Computed values

G0W0@ωB97X-D3(BJ)//ωB97X-D3(BJ) gives gaseous W(CO)4(py) (name: tetracarbonyl(pyridine)tungsten) (remark: not checked against measurements) a binding energy of the occupied level numbered 25 from the HOMO, degenerate sets counted once of 26.5 eV, a binding energy of the occupied level numbered 26 from the HOMO, degenerate sets counted once of 30.4 eV, a binding energy of the occupied level numbered 27 from the HOMO, degenerate sets counted once of 32.7 eV and a binding energy of the occupied level numbered 28 from the HOMO, degenerate sets counted once of 33.7 eV.